First-principles data

With r2SCAN+rVV10, we obtain for amorphous aluminum lanthanum hafnium oxide (La/(Al+La+Hf) = 0.22, Hf/(Al+La+Hf) = 0.11) (remark: a learned potential made the glass) a mass density ρm of 4.926 g/cm3, a Young's modulus E of 133.924 GPa, a mean coordination of the cations of 5.381, an average nearest-neighbor bond length of 2.066 Å and a ΔEf of -3.433 eV/atom.

With DFT-r2SCAN, we obtain for amorphous Zr54Nb46 (remark: a learned potential made the glass) a mass density ρm of 7.289 g/cm3, an average coordination number Z of 12.663, an average nearest-neighbor bond length of 3.121 Å and a ΔEf of 0.153 eV/atom.